Computed values

Task: estimate the r2SCAN+U result for monoclinic Cu3 Fe1 O16 P4 (Pm, No. 6).
Answer: bandgap pressure coefficient α_P -5.8 meV/GPa, calculated derivative of the band gap with respect to ln V 0.22 eV, calculated volume deformation potential of the minimum direct band gap 0.22 eV, log-log slope of magnetic moment versus volume 0.02 and incompressibility K 37.6 GPa